According to HISS, interstitial H in loosely packed, low-density amorphous InGaZnO4 (5.53 g/cm³) (168-atom supercell, sample 7, E_F at the CBM, referenced to ½H2) (remark: a learned potential made the glass; the activation energy is too high, to judge by measurements) has a lowest formation energy plus long-range migration barrier (charge +1) of 0.63 eV.

At the DFT-r2SCAN level, oxygen vacancy (V_O) in amorphous indium gallium zinc oxide with In:Ga:Zn = 1:1:2 (162-atom supercell, sample 8, E_F at the CBM, referenced to ½O2) (remark: a learned potential made the glass; not checked against measurements; corrected for the glass's own relaxation) shows a lowest formation energy plus long-range migration barrier (charge +2) of 3.19 eV.